{"formula": "hafnium tungsten selenide (HfW4Se10)", "sg": "P-3m1", "xc": "GFN1-xTB (tight binding)", "density of states within about 0.4 eV of the Fermi energy [states/eV per atom]": 0.517}
{"formula": "Y-Au-Zn compound YAuZn", "sg": "Pnma", "xc": "AM05", "density of states within about 0.4 eV of the Fermi energy [states/eV per atom]": 0.654}
{"formula": "Sn3TaS2Se6", "sg": "P3m1", "case": "at 4.5 GPa", "xc": "r2SCAN+D3(BJ)", "density of states within about 0.4 eV of the Fermi energy [states/eV per atom]": 0.180}
{"formula": "B13N2", "sg": "R-3m", "xc": "r2SCAN-L", "density of states within about 0.4 eV of the Fermi energy [states/eV per atom]": 0.183}
{"formula": "Ta-Ru-Al compound Ta2RuAl3", "sg": "P63/mmc", "xc": "rSCAN", "density of states within about 0.4 eV of the Fermi energy [states/eV per atom]": 0.608}
{"formula": "potassium ruthenium oxide (KRuO3)", "sg": "Pm-3m", "xc": "WC", "density of states within about 0.4 eV of the Fermi energy [states/eV per atom]": 0.757}
{"formula": "chromium bismuth sulfide (CrBiS4)", "case": "two-dimensional crystal", "xc": "r2SCAN meta-GGA", "density of states within about 0.4 eV of the Fermi energy [states/eV per atom]": 0.501, "spin polarization ratio near the Fermi energy [%]": 29.43, "highest spin moment of any atom [Bohr magnetons]": 2.701}
{"formula": "calcium cobalt nickel silicide (CaCoNiSi2)", "sg": "P42/mmc", "xc": "DFT (PBEsol)", "density of states within about 0.4 eV of the Fermi energy [states/eV per atom]": 0.644, "total-energy difference E − E(ordered I-4m2) [meV per atom]": -1.855}
{"formula": "CoPd2IrGe8", "sg": "C2", "case": "at 9 GPa", "xc": "r2SCAN meta-GGA", "density of states within about 0.4 eV of the Fermi energy [states/eV per atom]": 0.263}
{"formula": "AlIn5N3Sb3", "sg": "P3m1", "xc": "DFT (PBEsol)", "density of states within about 0.4 eV of the Fermi energy [states/eV per atom]": 0.348}
{"formula": "Nb3GeO6", "sg": "P6322", "case": "on the lattice of Nb3SnO6", "xc": "r2SCAN meta-GGA", "density of states within about 0.4 eV of the Fermi energy [states/eV per atom]": 0.417}
{"formula": "Al2Ga2N2PAs", "sg": "Amm2", "case": "Amm2 order with 50% unlike pairs", "xc": "DFT (PBEsol)", "density of states within about 0.4 eV of the Fermi energy [states/eV per atom]": 0.100, "total-energy difference E − E(ordered Cm) [meV per atom]": 1.767}
{"formula": "hafnium selenide (HfSe)", "sg": "Cmcm", "xc": "DFT (PBEsol)", "density of states within about 0.4 eV of the Fermi energy [states/eV per atom]": 0.310}
{"formula": "Pu2C3-type yttrium sesquicarbide", "xc": "TM", "density of states within about 0.4 eV of the Fermi energy [states/eV per atom]": 0.346}
{"formula": "Ti-Co-Ir compound Ti8Co7Ir", "sg": "I4/mmm", "xc": "HSE06 hybrid DFT", "density of states within about 0.4 eV of the Fermi energy [states/eV per atom]": 0.394, "spin polarization ratio near the Fermi energy [%]": 59.64, "highest spin moment of any atom [Bohr magnetons]": 1.782}
{"formula": "hafnium vanadium sulfide (Hf3VS8)", "sg": "R-3m", "xc": "MN15-L", "remark": "doubtful", "density of states within about 0.4 eV of the Fermi energy [states/eV per atom]": 0.288, "highest spin moment of any atom [Bohr magnetons]": 1.417}